Computed values

Task: estimate the ωB97X-D3(BJ) result for the first-order saddle point along the gas-phase silylation pathway from CuI + Si2Cl6 to Cu(SiCl3) + SiCl3I (along the singlet reaction coordinate).
Answer: forming Si–I bond length 2.95 Å and Mayer bond order between the bond-forming Si and I atoms 0.38

Q: What does PBEsol give for the band of the antisymmetric Si-C stretch of CH3 bonded to Si (mixed with the rock of CH3 bonded to Si; one mode per cell) at the reacting site after the step O-H* + SiMe3(NMe2) → O-SiMe3* + HNMe2 on α-quartz SiO2(10-10) surface with 7.6 vicinal silanols/nm² (1.3 nm² surface cell) (remark: not checked against measurements; the product may have lower forms; less sure, as it couples to atoms that were held)?
A: The infrared intensity I_⊥ (per cell, field perpendicular to the surface plane) is 0.1 km/mol.

Task: estimate the RPBE//rev-vdW-DF2 result for Al(hexafluoroacetylacetonate)(CH3)* → Al(CH3)* + hexafluoroacetylacetonate* on Rh(100) (hfac: hexafluoroacetylacetonate) (remark: this method puts whole depositions too far uphill).
Answer: ΔE of reaction with adsorbates at infinite separation 0.41 eV

Task: estimate the HSE06 result for the vacancy-hydrogen pair (V(Cd)–H(i)) in zinc blende cadmium telluride (energetically preferred configuration in each charge state) (remark: not checked against measurements).
Answer: formation energy change ΔE_form at the VBM for defect charge -1 and a -1.5% hydrostatic change in cell volume -70 meV, formation energy change ΔE_form at the VBM for defect charge -1 and a +1.5% hydrostatic change in cell volume 51 meV, change in defect formation energy at -2% biaxial strain in the (001) plane, most favorable orientation, charge state -1, Fermi level at the VBM -132 meV, change in defect formation energy at +2% biaxial strain in the (001) plane, most favorable orientation, charge state -1, Fermi level at the VBM -54 meV, change in defect formation energy at -1% strain under uniaxial stress along [110] for charge state -1, most favorable orientation, Fermi level at the VBM -60 meV and change in defect formation energy at +1% strain under uniaxial stress along [110] for charge state -1, most favorable orientation, Fermi level at the VBM -15 meV

Q: What does LDA give for layered hexagonal (held flat) AlN with Hf on 6.25% of the cation sites and compensating vacancies on 2.08% of the cation sites (clamped to the wurtzite phase's (0001) plane at -2% biaxial strain, one quasi-random Al44Hf3N48 cell) (remark: not checked against measurements)?
A: The unit-cell edge length a is 3.060 Å and the cell parameter c is 4.555 Å.

Task: estimate the ωB97M-V/C-PCM//B3LYP-D4 result for Si–O bond cleavage in Si(OSiH3)(OH)F-OSiH3 (a cluster model of SiO2) by H2PO4⁻ in aqueous solution (explicit solvation by 3 further H2O, 1 mol dm⁻³ etchant, associative mechanism as an alternative to the lowest route found) (remark: this method missed its lab check).
Answer: maximum Gibbs energy rise from the reactants or any minimum to a later transition state at 25 °C 56.3 kJ mol⁻¹

Task: estimate the HISS result for an N vacancy near the interface of Al0.5Ga0.5N strained in-plane to the GaN(0001) lattice (6.0 Å from interface 1 into the Al0.5Ga0.5N facing the Ga-polar (0001) face of GaN, bonded to 2 Al plus 2 Ga) (remark: one site in one model; a metastable level in HSE06; the same calculation in HSE06 missed its lab check).
Answer: (+3/+2) charge transition level above the VBM of GaN 1.21 eV and (+2/+1) charge transition level above the VBM of GaN 1.06 eV

Task: estimate the DD-PBE0 on HSE06 geometries result for the yttrium-hydrogen pair (Y(Zr)–H(i)) in zircon-type ZrSiO4 (charge -1, spin 1/2, about C1 symmetry, nucleus: Y with 8 O at 2.22 to 2.50 Å, part of the defect, 3.74 Å from the atom with the most spin) (remark: hardly checked against measurements for such a metal; this charge is never the stable one; the isotropic part lacks core polarization).
Answer: ⁸⁹Y isotropic hyperfine coupling constant 0.11 MHz and Y-89 axial HFCC b (A∥ = a_iso + 2b) -0.07 MHz

Task: estimate the TASK on r2SCAN geometries result for Si3Ge (space group P-4m2) in which V replaces 2.08% of the Si atoms (7.5×10²⁰ cm⁻³) (ordered alloy, periodic neutral dopants, site beside 2 Si and 2 Ge, undoped r2SCAN lattice, site symmetry mm2, no SOC) (remark: not checked against measurements; another form is close in energy, and other methods may prefer it).
Answer: average minority-spin V d-level energy in the conduction band above the valence-band edge 2.02 eV, bottom of the minority-spin vanadium d level in the conduction band above the valence band edge 1.17 eV, upper edge of the minority-spin V d resonance in the conduction band relative to the VBM 3.71 eV, occupation of the minority-spin V d state in the CB 0.0 % and V weight of the minority-spin V d level in the CB 42 %

Task: estimate the G0W0@ωB97X-D3(BJ)//ωB97X-D3(BJ) result for gaseous NiF(acac) (name: (acetylacetonato)fluoronickel) (remark: not checked against measurements).
Answer: binding energy of occupied level 43, counted from the highest, with levels of like energy grouped 33.5 eV

Q: What does rev-vdW-DF2 give for the band of the Ga-O stretch of O bonded to two Ga and two Zn (one mode per cell) at the reacting site before the step O-H* + O-ZnEt* → (O)2Zn* + C2H6 (earlier: ZnEt2 binds at O-H and loses Et as C2H6) on amorphous InGaZnO4 surface with 6.9 OH groups per nm² (1.2 nm² surface cell) (remark: such values missed their lab check in r2SCAN+rVV10; one small patch, and a learned potential made the glass; less sure, as it couples to atoms that were held)?
A: The harmonic wavenumber is 491 cm^-1.

Q: What does binary-encounter-Bethe (BEB) theory on G0W0 levels//ωB97X-D3(BJ) give for gaseous Ca(O2CH) (name: (formato)calcium) (remark: not checked against measurements)?
A: The k_iz (Maxwellian, T_e = 2 eV) is 2.7e-15 m³/s, the k_iz (Maxwellian, T_e = 3 eV) is 9.4e-15 m³/s, the k_iz (Maxwellian, T_e = 5 eV) is 3.1e-14 m³/s and the k_iz (Maxwellian, T_e = 10 eV) is 9.5e-14 m³/s.

Q: What does HSE06 on r2SCAN geometries give for a Zn atom (bonded to 5 O; 3.09 Å from the defect) at an O vacancy (charge 0; the missing O was bonded to 2 Ga; nearest metals Ga at 1.7 Å, Ga at 1.7 Å, Zn at 2.7 Å, Ga at 2.9 Å and Zn at 3.1 Å) in a-InGaZnO (In:Ga:Zn = 1:4:1) (remark: such values missed their lab check; a learned potential made the glass; the sign means little, as η is near 1)?
A: The QCC C_Q for Zn-67 is -9.1 MHz.

Task: estimate the LAK with a full core hole on r2SCAN geometries result for the mean spectrum of 8 random O atoms in amorphous Ga-Zn-O with Ga:Zn = 5:1 (no defects, quench #4, broadening = 1 eV, energy calibrated to expt. ZnO peak) (remark: not checked against measurements; a learned potential made the glass).
Answer: O K-edge peak absorption cross section (single peak) 1.06 Mb

Task: estimate the CCSD(T)//ωB97X-D3(BJ) result for gaseous Ta(NEt)Br3 (name: tribromo(ethylimido)tantalum) (remark: not checked against measurements).
Answer: vertical ionisation energy (VIE) 9.76 eV, adiabatic IP 9.28 eV, vertical first electron affinity 0.92 eV, EA_adiab 1.34 eV and vertical detachment energy of the anion 1.72 eV

Task: estimate the BEEF-vdW on rev-vdW-DF2 geometries result for an ordered monolayer of the phosphonic acid C6H7O3P (R-PO(OH)2 → RPO3* + H2, R = phenyl) on (111) face of bare nickel (1-molecule cell, 3.21 molecules/nm²) (remark: not checked against measurements; uncertain by about 0.2 μB).
Answer: adsorption-induced change in the spin magnetic moment of the ferromagnetic slab 0.5 μB per molecule

Task: estimate the DD-r2SCAN result for oxygen-site nitrogen in ferroelectric orthorhombic hafnia (4-fold Hf-coordinated O site, mean distance 2.18 Å, total magnetic moment 0 μB for q = +7 and 1 μB for q = +6) (remark: it has rearranged away from the named sites; a lower electronic state was found; one charge is never the lowest (negative U); an unsure charge correction; a lower structure may be missing; such values missed their lab check).
Answer: reorganization energy in charge state +7, from the optimized geometry of charge state +6 2.71 eV and reorganization energy in charge state +6, from the optimized geometry of charge state +7 4.07 eV

Q: What does r²SCAN give for substitutional sulfur in cubic diamond (carbon) (spin-polarized, total moment 1 μB at charge state +1 and 0 μB at charge state 0) (remark: such values missed their lab check)?
A: The emission linewidth at 0 K for hole capture by the 0 charge state is 0.35 eV.

Q: What does ωB97X-D3(BJ) give for the entrance-channel complex of the protolysis ZrCl4(g) + CH3C(O)OH(g) → Zr(CH3C(O)O)Cl3(g) + HCl(g) (singlet spin state)?
A: The Zr-Cl bond length (bond that breaks during the reaction) is 2.41 Å, the Mayer bond order of the Zr–Cl bond broken in the reaction is 0.86, the H-O bond length (bond that breaks during the reaction) is 0.99 Å, the Mayer bond order of the H–O bond broken in the reaction is 0.88, the Zr–O distance (bond formed in the reaction) is 2.25 Å and the Mayer bond order of the Zr–O bond formed in the reaction is 0.32.

Q: What does transition-state theory on HSE06-D3(BJ)//r2SCAN+rVV10 give for the reaction F* + H* → HF(g) (recombinative desorption) at facing atoms of two dimer rows (Si-F and Si-H) on otherwise saturated H/Si(001)-(2×1) surface (cell area 2.36 nm²) (remark: r2SCAN+rVV10 missed its lab check on barriers)?
A: The log_10 of the elementary rate constant k in s⁻¹ for passage over the barrier at T = 400 °C is -10.8, the log_10 of the elementary rate constant k in s⁻¹ for passage over the barrier at T = 600 °C is -5.3, the log_10 of the elementary rate constant k in s⁻¹ for passage over the barrier at T = 800 °C is -1.8 and the log_10 of the elementary rate constant k in s⁻¹ for passage over the barrier at T = 1000 °C is 0.7.

Q: What does TASK give for interstitial O atom in the vicinity of the a-HfO2/a-In2O3 interface (a-HfO2 side, 3.0 Å from interface 2, nearest neighbors 3 Hf and 1 O (q = 0), 3 Hf (q = -2)) (remark: one site in one model; the same calculation in HSE06 missed its lab check)?
A: The effective correlation energy U for defect charge q = -1 is -0.41 eV.

Task: estimate the DD-PBE0 on HSE06 geometries result for silicon-site nickel in disilicon dinitride oxide (Cmc21) (charge -1, spin 3/2, about C1 symmetry, nucleus: Si with 1 O at 1.63 Å and 3 N at 1.68 to 1.73 Å, 3.0 Å from the atom with the most spin).
Answer: spin density integrated over the atom's Voronoi cell 0.007 electrons

Task: estimate the HSE06 result for substitutional platinum in diamond-cubic germanium (energetically preferred configuration in each charge state) (remark: the spin is unsure; a charge isn't stable at this strain).
Answer: (+1/0) transition level above the valence band maximum under -2% biaxial (001) in-plane strain, for the lowest-energy orientation -0.163 eV, (+1/0) transition level above the valence band maximum under +2% biaxial (001) in-plane strain, for the lowest-energy orientation -0.125 eV and (+1/0) charge transition level above the VBM at -1% strain under uniaxial stress along [110], most favorable defect orientation -0.013 eV

Task: estimate the PBEsol result for Ni48Al12C40 as a non-crystalline solid (rapidly cooled from the liquid state) (remark: some light atoms bonded to each other; not fully relaxed; a learned potential made the glass).
Answer: minimum Al–Al interatomic distance 2.68 Å, shortest d(Al–C) 1.95 Å, shortest d(Al–Ni) 2.31 Å, minimum C–C interatomic distance 1.31 Å, shortest d(C–Ni) 1.79 Å and minimum Ni–Ni interatomic distance 2.27 Å